With HSE06 ΔSCF on r2SCAN+rVV10 geometries, we obtain for a C atom (in C4H14HfN3; bonded to 3 H and N; one of 4 alike) of the adsorbed product of the step O-Hf(C5H5)(NMe2)2* + NH3 → O-Hf(NH2)(NMe2)2* + CpH (earlier: HfCp(NMe2)3 binds at O-H and loses NMe2 as HNMe2) on α-cristobalite SiO2(101) with 4.9 single silanols per nm² (coverage 0.61 per nm²) (remark: its lab check passed, but had no case like this; the product may have lower forms) a C 1s core-electron binding energy (CEBE) from the adsorbate-free substrate's vacuum level on a scale anchored to one measured line of 290.87 eV.
Calculations on a nearest-neighbor V_O–V_O pair in monoclinic HfO2 (P21/c) (most stable geometry for each charge state) with r2SCAN (remark: the pair may not be bound; not checked against measurements) yield a relaxation volume in charge state +3 with the Fermi level at the valence band maximum of -1.0 Å3 and a relaxation volume (charge state +3, electron reservoir at the CBM) of 1.6 Å3.
Calculations on an O atom (bonded to 2 In, 1 Ga and 1 Zn; 3.19 Å from the defect) at interstitial H (charge -1; as a hydroxyl; nearest metals Ga at 2.4 Å, Zn at 2.5 Å, In at 2.6 Å, Zn at 2.7 Å and Ga at 3.1 Å) in amorphous In-Ga-Zn oxide (In:Ga:Zn = 2:1:1) with r2SCAN (remark: not checked against measurements; a learned potential made the glass; metals trap two of the electrons, and in HSE06 such forms are almost never as stable as charge +1; includes a lasting rearrangement of the glass; without the cell's charged background, about 0.2 eV higher per unit of positive charge; with the core hole its sign may differ) yield an O 1s binding energy shift without final-state effects, relative to the O average in the defect-free film of -0.09 eV and an initial-state chemical shift of the O 1s XPS binding energy from the same atom's defect-free value of -0.05 eV.
With detailed balance with unit sticking on optB88-vdW//rev-vdW-DF2, we obtain for POF3 adsorbed on Ru(0001) (remark: the same calculation in rev-vdW-DF2 missed its lab check on binding energies; some starts fell apart, so it may be short-lived) a log10(k_des/s⁻¹) at 200 °C of 6.6, a log10(k_des/s⁻¹) at 300 °C of 8.3 and a log10(k_des/s⁻¹) at 400 °C of 9.4.
Calculations on the reaction Mo(PhEt)2 → Mo(PhEt)* + PhEt (Mo(PhEt)2 = bis(ethylbenzene)molybdenum) on amorphous Si3N4 with 4.3×10¹⁴ cm⁻² NH2 and 4.3×10¹⁴ cm⁻² NH (slab cell with a surface area of 1.16 nm²) with r2SCAN+rVV10 (remark: this method missed its lab check on barriers; a lower path may exist; crowded by its periodic images; from a constrained structure, not a true saddle; its edge-sharing tetrahedra may be unusually reactive; one patch of a glass that a learned potential made; the slab has a lower form) yield a ΔE‡ (from the adsorbed state) of 1.82 eV.
With HSE06 on r2SCAN geometries, we obtain for a Ga atom (neighbours O at 1.82, 1.86 and 1.94 Å; nearest metal Zn at 2.83 Å; 1.87 Å from the defect) with the most spin in its sphere at an O vacancy (charge +1; the missing O was bonded to 1 Ga and 2 Zn; nearest metals Ga at 1.9 Å, Zn at 2.3 Å, Zn at 2.3 Å, Zn at 3.1 Å and In at 3.7 Å) in amorphous InGaZnO4 of low density (5.24 g/cm³) (remark: a learned potential made the glass; this form is never the stable one in HSE06) a s contribution to the local spin moment in the PAW sphere of 0.148 electrons, a p-projected spin density integrated over the atomic PAW sphere of 0.119 electrons and a d contribution to the atomic spin moment inside the PAW sphere of 0.006 electrons.
With r2SCAN+rVV10, we obtain for wurtzite AlN with 8.33% Zn and 8.33% Si on the cation sublattice ((0001)-oriented film at -3% biaxial strain, single Al40Zn4Si4N48 special quasirandom structure) a mean q_B(Al) of 2.50 e, a mean q_B(Zn) of 1.10 e, a mean q_B(Si) of 3.16 e and a mean q_B(N) of -2.44 e.
With r2SCAN, we obtain for an O atom (bonded to 4 In; 3.42 Å from the defect) at interstitial H (charge -1; as a hydroxyl; nearest metals In at 2.3 Å, Zn at 2.3 Å, In at 2.4 Å, In at 2.5 Å and In at 2.9 Å) in amorphous In-Zn oxide (In:Zn = 2:1) (remark: such values missed their lab check; a learned potential made the glass; it may ionize in a larger cell; metals trap two of the electrons, and in HSE06 such forms are almost never as stable as charge +1; includes a lasting rearrangement of the glass) a nuclear quadrupole coupling constant C_Q of ¹⁷O of -2.38 MHz and an EFG asymmetry parameter η of 0.10.
With HSE06, we obtain for wurtzite-structure Al0.67Sc0.33N with 12.5% of its cation sites occupied by Lu (fully relaxed, single Al26Sc16Lu6N48 SQS) (remark: not checked against measurements) an a of 3.359 Å and a cell parameter c of 4.980 Å.
With r2SCAN with half a core hole, we obtain for an O atom (neighbours Ga at 1.85 Å (which has 4 O), Ga at 1.87 Å (4 O), Zn at 2.02 Å (4 O)) in amorphous In-Ga-Zn oxide (In:Ga:Zn = 1:3:2) (defect-free, quenched sample 1, rearranged to a lower form, 1 eV broadening, energy scale calibrated to ZnO's measured peak) (remark: such values missed their lab check; a learned potential made the glass) an O K-edge XANES onset energy at σ = 0.25 Mb of 532.84 eV, a centre of gravity of the oxygen K-edge X-ray absorption spectrum over 528–548 eV of 538.84 eV, an energy of the 1st of 2 peaks in the oxygen K-edge X-ray absorption spectrum of 535.6 eV and an O K-edge photoabsorption peak location (no. 2 of 2) of 543.8 eV.
With rev-vdW-DF2 on r2SCAN+rVV10 geometries, we obtain for the reaction Si-O + HF → Si-F + H-O of one molecule with one Si-O bond in amorphous Al2SiO5 (at one 1.58 Å bond picked for a low transition state, with the attacked Si bonded to 4 O, and the leaving O to 1 Si and 1 Al at an angle of 142° to the bond) (remark: barely checked against measurements; a learned potential made the glass; other bonds change too; probably about 0.2 eV too low, to judge by coupled cluster on molecules; the search is unsure in glasses with a metal; the highest of 4 saddles; the H passes by way of another atom; the attacked bond doesn't fully break) an E_TS (vs. free gas + empty glass) of 0.04 eV and an E_TS − E(lowest state of the molecule beside the bond) of 0.73 eV.
Calculations on a C atom (in C6H17N2OZr; bonded to 2 H, N and C; one of 2 alike) of the adsorbed product of the step O-Zr(NEtMe)3* + H2O → O-Zr(NEtMe)2(OH)* + HNEtMe (earlier: Zr(NEtMe)4 binds at O-H and loses NEtMe as HNEtMe) on surface-hydroxylated m-ZrO2(-111) (4.5 OH_br/nm²) (adsorbed at a surface density of 0.75 × 10¹⁴ per cm²) with HSE06 ΔSCF on r2SCAN+rVV10 geometries (remark: not checked against measurements; the product may have lower forms) yield a core-level C 1s binding-energy shift (relative to C bonded to 2 H, N and C in gaseous Zr(NEtMe)4) of -0.30 eV.
Calculations on interstitial fluorine in amorphous indium zinc oxide (In:Zn = 1:5) (fluorine incorporated as fluoride, bridging zinc (1.94 Å) and indium (2.31 Å), defect charge -1) with r2SCAN (remark: a learned potential made the glass) yield a highest harmonic vibrational frequency of the defect atoms (host fixed) of 378 1/cm and a q_Bader of that F of -0.80 e.
With harmonic transition-state theory on optB88-vdW//rev-vdW-DF2, we obtain for the reaction CH3N(CH3)CH2C(CH2)O* → CH3N(CH2)CH2C(CH2)O* + H* on Cu(111) (remark: the same calculation in rev-vdW-DF2 missed its lab check on barriers) a log10(k_f/s⁻¹) at 200 °C of 2.3, a log10(k_f/s⁻¹) at 300 °C of 4.4, a log10(k_f/s⁻¹) at 400 °C of 5.8 and a log10 of the backward rate constant in site⁻¹ s⁻¹ at 300 °C and unit coverages of 10.8.
Calculations on the gas-phase dissociation GaMe3(NH3) → GaMe2(NH3) + CH3 with B2GP-PLYP-D3(BJ)//ωB97X-D3(BJ) (remark: not checked against measurements) yield a bond dissociation energy D_0 of 3.31 eV.
With LDA, we obtain for wurtzite AlN with Mg on 16.7% of the cation sites and Zr on 16.7% of the cation sites ((0001) film at +2% biaxial strain, one quasi-random Al32Mg8Zr8N48 cell) (remark: not checked against measurements) an a of 3.291 Å and a cell parameter c of 4.855 Å.
With LAK on r2SCAN geometries, we obtain for an O atom (bonded to 3 In and 1 Ga; 2.88 Å from the defect) at an O vacancy (charge +2; the missing O was bonded to 2 In and 2 Ga; nearest metals In at 2.2 Å, Ga at 2.2 Å, Ga at 2.3 Å, In at 2.4 Å and In at 3.0 Å) in amorphous In-Ga-Zn oxide (In:Ga:Zn = 3:2:1) (remark: such values missed their lab check; a learned potential made the glass; includes a lasting rearrangement of the glass) a nuclear quadrupole coupling constant C_Q of ¹⁷O of 1.92 MHz.
With r2SCAN+rVV10//rev-vdW-DF2, we obtain for BH3/Mo(321) (remark: the same calculation in rev-vdW-DF2 missed its lab check on binding energies) a G_ads (harmonic), 10 Pa, 200 °C of -1.99 eV, a G_ads (harmonic), 10 Pa, 300 °C of -1.74 eV and a G_ads (harmonic), 10 Pa, 400 °C of -1.50 eV.
With r2SCAN, we obtain for an In atom (bonded to 5 O; to 6 O without the defect; 2.45 Å from the defect) at an O vacancy (charge 0; the missing O was bonded to 3 In and 1 Ga; nearest metals Ga at 1.6 Å, In at 1.9 Å, In at 2.4 Å, In at 2.5 Å and In at 3.7 Å) in indium gallium oxide (amorphous, 3 In per 1 Ga) (remark: such values missed their lab check, which had only other elements; a learned potential made the glass) a ¹¹⁵In nuclear quadrupole coupling constant (C_Q) of 297 MHz and an EFG asymmetry parameter η of 0.34.
With r2SCAN+rVV10, we obtain for the etch step XeF2(g) → F (on 1 Si) + XeF (on 1 Si) (XeF2 breaking its Xe-F bond) on Si-Co-Si trilayer termination of clean CoSi2(111) (A = 1.10 nm² per surface cell) a zero-point energy correction to the reaction energy, from separated reactants to product of 0.02 eV.
With r2SCAN + Boltzmann transport with a constant mean free path, we obtain for SrMgIn3 (I-4m2) (r2SCAN structure) (remark: not checked against measurements) a relative resistivity change in a transverse magnetic field (orbital effect, averaged over three axes, B times mean free path of 100 T nm) of 1.0 %, a relative resistivity change in a transverse magnetic field (orbital effect, averaged over three axes, B times mean free path of 1000 T nm) of 33 %, an orbital Δρ/ρ (B ∥ I, three-axis average, Bℓ = 100 T nm) of 0.28 % and an orbital Δρ/ρ (B ∥ I, three-axis average, Bℓ = 1000 T nm) of 9.0 %.
With rev-vdW-DF2, we obtain for the reaction CHCCHCHC* → CCHCHC* + CH* on Si-terminated C49-TiSi2(021) (axes a < c < b) (remark: not checked against measurements) an energy change of the surface reaction, each species adsorbed on its own of -0.07 eV.
With transition-state theory on r2SCAN+rVV10, we obtain for the reaction O-H* + HfI4 → O-HfI3* + HI on TiN(111) with a full monolayer of O at the next-layer N lattice sites and 1/3 ML H bonded to O (supercell area 0.93 nm², p_gas = 10 Pa) (remark: this method missed its lab check on sticking probabilities) a log₁₀ of the net reaction rate per surface site (s⁻¹) at 150 °C, side reactions ignored of 4.0, a log₁₀ of the net reaction rate per surface site (s⁻¹) at 250 °C, side reactions ignored of 3.9, a log₁₀ of the net reaction rate per surface site (s⁻¹) at 350 °C, side reactions ignored of 3.7 and a log₁₀ of the net reaction rate per surface site (s⁻¹) at 450 °C, side reactions ignored of 3.2.
With r2SCAN, we obtain for [10-1](010) slip in Si2 Zr1 (Cmcm) (cut between planes with d = 1.54 Å, axes chosen so that b > a > c) (remark: not checked against measurements) an unstable SFE with out-of-plane relaxation only of 1709 mJ/m², a fractional slip displacement at the energy maximum, relaxed only along the plane normal of 0.25 and a peak restoring shear stress from the GSFE curve, normal-only relaxation of 20.51 GPa.